DFT results

| compound | space group | system | method | remark | result |
|---|---|---|---|---|---|
| clean (100) facet of TiN | - | ordered monolayer of the sulfonic acid C12H26O3S (R-SO3H → RSO3* + ½ H2, R = dodecyl), surface density 3.2 molecules per nm², 2 in each cell | optB88-vdW on rev-vdW-DF2 geometries | not checked against measurements; noisy by about 0.05 eV | work function of the uncoated surface 3.19 eV |
| amorphous InGaZnO_x (In/Ga/Zn molar ratio 2/2/1) | - | O atom (bonded to 2 In, 1 Ga and 1 Zn; 2.45 Å from the defect) at interstitial H (charge -1; as H on metal; nearest metals Ga at 1.8 Å, In at 2.0 Å, In at 2.7 Å, In at 3.0 Å and Ga at 3.0 Å) | HSE06 on r2SCAN geometries | such values missed their lab check; a learned potential made the glass; usually not the lowest form at this charge; the sign means little, as η is near 1 | quadrupole coupling C_Q of ¹⁷O -1.69 MHz |
| a-In-Ga-O (cation ratio In:Ga = 1:5) | - | O atom (neighbours Ga at 1.84 Å (which has 4 O), Ga at 1.86 Å (4 O), In at 2.13 Å (5 O); 5.37 Å from the defect) at an O vacancy holding one H (charge 0; as H on metal; the missing O was bonded to 3 Ga; nearest metals Ga at 1.7 Å, Ga at 1.8 Å, Ga at 2.2 Å, Ga at 3.4 Å and Ga at 3.5 Å) | HSE06 on r2SCAN geometries | a learned potential made the glass; it may ionize in a larger cell; this form is never the stable one in HSE06 | net s spin on the atom (in its PAW sphere) 0.014 electrons; net p spin on the atom (in its PAW sphere) 0.044 electrons |
| 2×1-reconstructed silicon (100) surface with each dimer capped by one OH and one H, every OH at the same end along the row | - | reaction O-H* + AlMe3 → O-AlMe2* + CH4 (first ligand exchange), cell area 1.18 nm² | HSE06-D3(BJ)//r2SCAN+rVV10 | not checked against measurements | adsorption energy before reaction (negative if bound) -1.31 eV; reaction energy (from the separated reactants to the separated products) -2.36 eV; reaction energy (from the separated reactants to the separated products, at the best site found) -2.51 eV; reaction energy (from the separated reactants to the adsorbed products, before desorption) -2.54 eV; desorption energy of the gaseous product 0.18 eV |
| the sublimation 2 CdCl2(s) → Cd2Cl4(g) | - | layered structure, space group R-3m, 1 formula unit per primitive cell | rev-vdW-DF2 | this method missed its lab check on differences between like compounds; this functional's sublimation energies depend on the pseudopotentials | static sublimation energy (no vibrations) 245.7 kJ/mol; sublimation enthalpy at 298 K 241.0 kJ/mol |
| Al-doped, O-deficient tetragonal Hf$_{0.5}$Zr$_{0.5}$O$_2$ (P42/nmc) with Al on 6.25% of cation sites and compensating vacancies on 1.56% of O sites | - | epitaxially strained to the (111) plane of the polar phase at -2% biaxial strain, in its own lowest-energy orientation, single Hf$_{15}$Zr$_{15}$Al$_2$O$_{63}$ SQS | DFT-LDA | the same calculation in r2SCAN+rVV10 missed its lab check; the tetragonal cell is distorted, and is tetragonal only on average | mean static permittivity (at fixed strain) 33.3; static permittivity normal to the film (at fixed strain, with its fourfold axis at about 55° to the film's normal) 35.9; lowest principal static permittivity (at fixed strain) 19.9; middle principal static permittivity (at fixed strain) 38.6; highest principal static permittivity (at fixed strain) 41.4 |
| CO adsorbed on Si-terminated CoSi2(111) precovered with 3.6 CO per nm² | - | supercell area of 1.12 nm² | optB88-vdW//rev-vdW-DF2 | the same calculation in rev-vdW-DF2 missed its lab check on clean surfaces | adsorption energy (negative if bound) -0.85 eV; change in adsorption energy from the clean surface (positive if weaker) 0.59 eV |
| amorphous InGaZnO4 | - | O atom (bonded to 1 In, 1 Ga and 2 Zn; 2.95 Å from the defect) at an O vacancy (charge +2; the missing O was bonded to 2 In and 1 Zn; nearest metals Zn at 2.1 Å, In at 2.2 Å, In at 2.4 Å, Ga at 3.1 Å and Ga at 3.4 Å) | LAK on r2SCAN geometries | such values missed their lab check; a learned potential made the glass | quadrupole coupling C_Q of ¹⁷O 3.32 MHz |
| bimolecular surface reaction of Al(CH$_3$)$_3$ and WCl$_5$ adsorbates to Al(CH$_3$)$_3$Cl and WCl$_4$ adsorbates on the (110) face of tungsten | - | - | optB88-vdW//rev-vdW-DF2 | the same calculation in rev-vdW-DF2 missed its lab check; only an estimate, as no saddle converged | activation barrier from the separately adsorbed reactants 0.19 eV |
| 1.5×10²¹ cm⁻³ Bi-doped Si$_3$Ge (P-4m2 host, Ge-site dopant fraction 12.5%) | - | neutral dopants arranged periodically in an ordered alloy, fixed undoped r2SCAN cell, without spin-orbit interaction | HSE06 on r2SCAN geometries | not checked against measurements | dopant scattering potential for electrons (rms matrix element times cell volume, between states 1.14 Å⁻¹ apart and 0.20 eV from the band edge) 130 eV Å³ |
| isolated Pb atom on defective free-standing ML 1H-MoSe$_2$ (one V_Se, upper Se sublayer) | - | - | r2SCAN+rVV10 | not checked against measurements | barrier to pass through the sheet from where it lands (from above) 6.55 eV; barrier to pass through the sheet from where it lands (from below) 4.44 eV |
| polar orthorhombic ZrO$_2$ (space group Pca2_1) with 6.25% of the cations replaced by Y and 6.25% by Nb | - | epitaxially strained to the (001) plane of the polar phase at 0% biaxial strain, in its own lowest-energy orientation, single Zr$_{28}$Y$_2$Nb$_2$O$_{64}$ SQS | HSE06 on r2SCAN+rVV10 geometries | not checked against measurements | calculated band gap (counting any defect levels) 4.7 eV |
| Sb substituting for Si at the coincidence interface of tetragonal WSi2(110) with Si-terminated 3C-SiC(111) | - | interfacial solute density of one atom per 0.71 nm², 4:9 surface cells in coincidence at 0.2°, SiC side strained by -1.7% and -2.5% | RPBE | the same calculation in r2SCAN missed its lab check; an idealized interface, with no sites tried inside the SiC; includes a transfer of charge that parted faces wouldn't have | Rice-Wang change in the work of separation per solute atom (negative if embrittling) (solute on the SiC fracture surface) -2.39 eV |
| the gas-phase dissociation ZnCl(NMe2)⁺ → ZnCl⁺ + NMe2 | - | - | ωB97M-V//ωB97X-D3(BJ) | not checked against measurements | dissociation energy at 0 K 3.80 eV |
| clean ruthenium (0001) surface | - | reaction Hf(NMe2)4 → C8H23HfN4* + H* (by C-H scission; Hf(NMe2)4 = tetrakis(dimethylamido)hafnium) at a full inhibitor layer of pyridine (bound by pyridine → pyridine*; 2.5 per nm²), A = 1.57 nm², P = 10 Pa | transition-state theory on r2SCAN+rVV10 | not checked against measurements; an unconfirmed saddle; assumes that the H is carried off; the inhibitors move aside, over an unknown barrier; with estimated vibrations | log10 of the net rate per site in s⁻¹, ignoring competing reactions (150 °C) -6.6; log10 of the net rate per site in s⁻¹, ignoring competing reactions (250 °C) -6.6; log10 of the net rate per site in s⁻¹, ignoring competing reactions (350 °C) -6.6 |
| Si0.5Ge0.5(100)-(2×1), with one Cl on each dimer atom | - | reaction Cl* + AsH3 → AsH2* + HCl, 1.22 nm² cell | rev-vdW-DF2//r2SCAN+rVV10 | r2SCAN+rVV10 missed its lab check on barriers; one random arrangement of the alloy | activation barrier (from the adsorbed state) 0.99 eV; transition-state energy (relative to the separated reactants) 0.85 eV |
| the reaction AlFI3* → AlI3* + F* on Al-terminated γ-TiAl(110) | - | - | rev-vdW-DF2 | this method missed its lab check; the path may rise further; only an estimate, as no saddle converged; a reactant or product has no intact minimum; further bonds break past the saddle | activation barrier from the adsorbed reactant 0.84 eV |
| single Bi atom on freestanding 1T-HfSe$_2$ monolayer with one Se vacancy in the top Se layer | - | - | r2SCAN+rVV10 | this method missed its lab check; may not be converged | binding energy (at its deepest site, against the free atom, positive if bound) 2.96 eV; energy relative to the free atom (at the transition state for passing through) 1.42 eV; energy relative to bulk Bi (at its deepest site) -0.41 eV; energy relative to bulk Bi (at the transition state for passing through) 3.97 eV; energy relative to an adatom on the pristine sheet (at its deepest site) -2.69 eV; energy relative to an adatom on the pristine sheet (at the transition state for passing through) 1.68 eV |
| polar orthorhombic (Pca21) ZrO2 with Sr on 3.12% of the cation sites and W on 3.12% of the cation sites | - | stress-free, one quasi-random Zr30SrWO64 cell, single domain, axis 1 the long one and 3 along the polarization as counted from fluorite | HSE06 hybrid DFT | not checked against measurements | piezoelectric constant d33 -2.5 pm/V; piezoelectric constant d31 -11.1 pm/V; piezoelectric constant d32 -2.1 pm/V; piezoelectric constant d15 -7.1 pm/V; piezoelectric constant d24 7.3 pm/V; piezoelectric constant d33,f of a clamped film (along c) -5.21 pm/V |
| aqueous conversion of [In(C5HF6O2)(H2O)4]²⁺ (octahedral, singlet, ligand bound by 2 carbonyl O) to [In(C5HF6O2)(H2O)5]²⁺ (pentagonal bipyramidal, singlet, ligand bound by 2 carbonyl O) | - | balanced by liquid water; ligand, in any protonation state: hexafluoroacetylacetonate | PBE0-D3(BJ)/SMD//B3LYP-D4 with no outer waters | not checked against measurements | standard Gibbs energy change at 25 °C 18.2 kJ/mol |
| SrTiO$_3$ perovskite containing 1 strontium vacancy and 1 oxygen vacancy per 8 formula units | - | minimum-energy configuration among those examined, at zero applied stress | HSE06 on r2SCAN+rVV10 geometries | not checked against measurements | energy relative to 0.875 perovskite SrTiO3 + 0.125 rutile TiO2 281.3 meV per formula unit |
| Pu2C3-type dilanthanum tricarbide | - | structure optimized with r2SCAN | LAK | - | product ρλ of resistivity and mean free path (constant mean free path) 51.1 ×10⁻¹⁶ Ω m² |
| one Ir atom on free-standing pristine monolayer 1H-WSe2, at 6% biaxial tension | - | - | r2SCAN+rVV10 | not checked against measurements; a trap on the path costs more to leave | barrier to pass through the sheet from where it lands 0.70 eV |
| AgSbTe2 | P4/mmm | r2SCAN structure | r2SCAN + spin-orbit coupling | without dispersion, so weakly bound layers or chains may lie too far apart; the lattice has imaginary phonons at 295 K in one or more functionals | mean Fermi velocity 7.75 ×10⁵ m/s |